DFT results

crystal, space group, case, method, remark, result, experiment
bct elemental tin, "I4/mmm, no. 139", -, DFT (PBEsol), -, calculated band gap 0.00 eV, "Sn (α): band gap = 0.0 eV (0 K, direct)"
C40 CrSi2, P6222, -, r²SCAN+rVV10, doubtful: it includes the strain energy of another functional's geometry, formation energy -0.28 eV/atom, "formation enthalpy = -77.4 kJ/mol, or -0.2674 eV/atom (298.15 K)"
RhCu3Al4, P4/mmm, -, DFT (PBEsol), without LO-TO splitting, highest zone-center phonon frequency 367 cm-1, -
BaAg2S2, I41/amd, -, DFT (PBEsol), -, lowest optical phonon at the zone centre (negative if imaginary) 17.34 cm⁻¹, -
Mo2CuGa, Pmmm, -, DFT (PBEsol), -, formation energy 0.09 eV/atom, -
SrCdO2, P3121, -, DFT (PBEsol), without LO-TO splitting, highest zone-center phonon frequency 525 cm-1, -
tetragonal K₂GaH₅, "P4/mmm, no. 123", on the lattice of K2AlH5, GW (G0W0@HSE06), -, calculated band gap 3.53 eV, -
monoclinic Ti₆TaMoGe₄, "C2/m, no. 12", -, vdW-DF3-opt2, -, volume 15.6 Å³/atom, -
rhombohedral ordered Ge₀.₄Sn₀.₆, "R3m, no. 160", +4.5% biaxial strain in the (0001) plane, GFN1-xTB (tight binding), -, "energy relative to the unstrained cell 36.86 meV/atom; mean in-plane stress, positive in tension 4.415 GPa", -
CsTiO6Br, P312, -, DFT-LDA, -, lowest optical phonon at the zone centre (negative if imaginary) 29.48 cm⁻¹, -
monoclinic MgPb₂I₆, "C2/m, no. 12", +3% uniaxial strain along [010], optB88-vdW, -, volume 41.7 Å³/atom, -
tetragonal ordered K₀.₅Na₀.₅MgAs, "P4mm, no. 99", -, PET-OMAD-S (machine-learned potential), -, elastic constant C44 11.30 GPa; Poisson's ratio (Hill average) 0.262; longitudinal speed of sound in a polycrystal 4.218 km/s; transverse speed of sound in a polycrystal 2.396 km/s; elastic Debye temperature 272.2 K, -
tetradymite-type Hf₂PTe₂, -, -, optB88-vdW, -, density of states within about 0.2 eV of the Fermi level 0.338 states/eV per atom, -
tetragonal CdY₂Ag, "P4/mmm, no. 123", -, HSE06 hybrid DFT, -, formation energy -0.38 eV/atom, -
tetragonal CsSrH₂F, "P4/mmm, no. 123", at 0.5 GPa, r2SCAN meta-GGA, -, static dielectric constant 13.7, -
K2AgIrCl6, P-3m1, -0.5% uniaxial strain along [1-100], Hartree-Fock, without LO-TO splitting, highest zone-center phonon frequency 316 cm-1, -
ZrIrGe, P-6m2, -, MACE-MPA-0 (machine-learned potential), -, shear modulus (Hill average) 65.30 GPa; Young's modulus (Hill average) 173.4 GPa; elastic constant C11 335.3 GPa; elastic constant C12 211.4 GPa; elastic constant C13 89.33 GPa; elastic constant C33 189.6 GPa, -
trigonal ordered Mg₀.₅Cd₀.₅S₀.₅Se₀.₅, "P3m1, no. 156", at 3 GPa, TASK, -, calculated band gap 2.88 eV, -
tetragonal CaCd₂As₂, "I4/mmm, no. 139", on the lattice of CaAg2As2, rMGGAC, -, density of states within about 0.2 eV of the Fermi level 0.214 states/eV per atom, -
BaCaS2, R-3m, -, r2SCAN meta-GGA, -, calculated band gap 2.49 eV, -
rhombohedral Ti₂NP, "R3m, no. 160", -, DFT-LDA, -, formation energy -1.70 eV/atom, -
orthorhombic MnAlGe (manganese aluminum germanide), "Pnma, no. 62", -, r2SCAN meta-GGA, -, formation energy -0.03 eV/atom, -
orthorhombic ScRhPtAu, "Pmmm, no. 47", -, HISS, -, transverse speed of sound in a polycrystal 2.469 km/s; elastic Debye temperature 327.0 K, -
tetragonal Zn₂Y₆Ga₃Si, "I4mm, no. 107", -, SevenNet-l3i5 (machine-learned potential), without LO-TO splitting, highest zone-center phonon frequency 208 cm-1, -
orthorhombic Ti₂PtPd₃, "Pmm2, no. 25", -, DFT (PBEsol), -, formation energy -0.72 eV/atom, -
trigonal TlIrTe₂, "P3̄m1, no. 164", on the lattice of KIrTe2, SG4, -, density of states within about 0.2 eV of the Fermi level 0.280 states/eV per atom; mean Fermi velocity 4.483 10⁵ m/s, -
B2 TiCo, "Pm3̄m, no. 221", +4.5% shear strain between [001] and [110], DFT (PBEsol), without LO-TO splitting, highest zone-center phonon frequency 246 cm-1, -
rhombohedral CsRb₂BiF₆, "R3, no. 146", -, r2SCAN meta-GGA, -, lowest optical phonon at the zone centre (negative if imaginary) 62.26 cm⁻¹; mean electronic relative permittivity 2.177; long-wavelength refractive index (mean over directions) 1.476; birefringence (extraordinary less ordinary index) -0.016, -
trigonal TiWCrC₃, "P3m1, no. 156", on the lattice of TiWTaC3, DFT (PBEsol), -, density of states within about 0.2 eV of the Fermi level 0.431 states/eV per atom; spin polarisation near the Fermi level 16.00 %; largest spin moment on one atom 1.820 μB, -
cubic Rb₂PdH₆, "Fm3̄m, no. 225", +1.6% uniaxial strain along [110], r2SCAN meta-GGA, -, density 3.017 g/cm³; mean distance to the nearest neighbour 1.944 Å; shortest distance from Pd to its first shell of neighbours 1.629 Å; longest distance from Pd to its first shell of neighbours 1.629 Å; mean transverse strain -0.456 %, -
monoclinic LaYTl₂Te₃S, "Pm, no. 6", -, WC, -, formation energy -1.20 eV/atom, -
rhombohedral LaTeF, "R3̄m, no. 166", -, r2SCAN meta-GGA, -, volume 28.7 Å³/atom, -